DFT results

According to HSE06, a CsKSiH₆(110) slab [No. 216] (film 8.6 angstroms in thickness) has an electron affinity χ of 1.82 eV. According to rVV10, a bismuth-for-molybdenum substitution (Bi_Mo) (site 3 of 3) in WMo₃S₂Te₆ [No. 6] (on 1 of 6 sublattice sites) has a substitution energy E_sub of 2.06 eV. According to PBEsol, a molybdenum-for-tantalum substitution (Mo_Ta) in Ti₂TaRuAl₄ [No. 25] (on 1 of 4 sublattice sites) has an electronic DOS in a window of about ±0.4 eV centered on the Fermi energy of 0.676 states/eV per atom. At the r2SCAN+rVV10 level, silicon on a lattice site (Si_Cr) (14-fold site) in Cr [No. 223] (on 1 of 32 sublattice sites) shows an electronic DOS in a window of about ±0.4 eV centered on the Fermi energy of 0.722 states/eV per atom. According to r2SCAN+D3(BJ), I substituting for Te (next to 2 Bi, 3 In and 1 Sb) in In2BiSbTe4 [P2/m] (1 in 16) (remark: doubtful: it includes the strain energy of another functional's geometry) has a substitution energy E_sub of 0.12 eV. According to HSE06, HfTa4Nb2C7 [P-1] has an electronic DOS in a window of about ±0.4 eV centered on the Fermi energy of 0.244 states/eV per atom. According to PBEsol, Mg4MnCd3S4Te4 [Cm] has an enthalpy of formation of -0.74 eV/atom. At the LDA level, a Ti₂BN(100) slab [No. 63] (film 7.8 angstroms in thickness) (remark: doubtful: it includes the strain energy of another functional's geometry) shows a surface energy σ of 3.36 J m⁻². According to rVV10, the (110) surface of Hf3Cu [P4/mmm] (6.6 Å film) has a WF of 4.12 eV. At the HSE06 level, a neutral titanium vacancy (V_Ti) (site 5 of 5) in WTi₅C₄Si₂ [No. 156] (supercell size: 48 atoms) shows an electronic DOS in a window of about ±0.4 eV centered on the Fermi energy of 0.255 states/eV per atom. According to HSE06, Sn₆Te₅ [No. 12] has a calculated bandgap of 0.00 eV. According to r2SCAN, a WRu₃CoSi₅(110) slab [No. 99] (film 8.2 angstroms in thickness) has an electronic DOS in a window of about ±0.2 eV centered on the Fermi energy of 0.483 states/eV per atom. At the HSE06 level, Fe₇Pt₃Ni₂ [No. 10] shows an electronic DOS in a window of about ±0.4 eV centered on the Fermi energy of 0.268 states/eV per atom, a spin polarization near the Fermi level of -38.90 % and a highest spin moment of any atom of 3.477 Bohr magnetons. At the r2SCAN level, the (11-20) surface of Mg2Ti4CN [P-3m1] (6.1 Å film) shows an electronic DOS in a window of about ±0.2 eV centered on the Fermi energy of 0.869 states/eV per atom. According to HSE06, a LaZrAs(100) slab [No. 129] (film 10.4 angstroms in thickness) has a WF of 3.19 eV. According to HSE12s, a potassium-for-barium substitution (K_Ba) in Ba₂OsHO₆ [No. 8] (on 1 of 10 sublattice sites) (remark: not the ground state; doubtful) has a calculated widest band gap in the vicinity of the Fermi level of 1.329 eV. According to PBEsol, a neutral As vacancy (site 3 of 3) in Ca2NbNi3As4 [P-4m2] (30-atom cell) has an electronic DOS in a window of about ±0.4 eV centered on the Fermi energy of 0.568 states/eV per atom. According to LDA, a monoclinic AlNbO₄(110) slab (film 10.7 angstroms in thickness) has an ionisation energy of 7.37 eV. At the r2SCAN level, P substituting for Te (site 2 of 5) in Cd3Hg2Te5 [Cm] (1 in 15) shows a unit-cell parameter a of 15.28 Å, a cell length b of 4.611 Å, a c-axis length of 11.27 Å, an average distance from the dopant site to its 4 nearest neighbors of 2.502 Å and a change in average atomic volume of -2.474 %. According to r2SCAN, a neutral sulfur interstitial (Sᵢ) in Cu₃PS₄ [No. 215] (supercell size: 32 atoms) has a maximum host-atom displacement of 1.511 Å. At the LDA level, Cl substituting for Br in CsBrF6 [R-3m] (1 in 4) (remark: doubtful: it includes the strain energy of another functional's geometry) shows a substitution energy E_sub of 2.09 eV. According to OFR2, a zirconium-for-hafnium substitution (Zr_Hf) in Hf₂Si [No. 140] (on 1 of 16 sublattice sites) (remark: doubtful: it includes the strain energy of another functional's geometry) has a substitution energy E_sub of -0.05 eV. At the PBEsol level, a neutral tantalum vacancy (V_Ta) (11-fold site) in Ta₅AlSi₂ [No. 140] (32-atom cell, μi = μi(pure element)) shows a ΔEf of 3.94 eV. According to HSE06, AgAl4 [I4/mmm] (remark: doubtful) has an electronic DOS in a window of about ±0.4 eV centered on the Fermi energy of 0.310 states/eV per atom.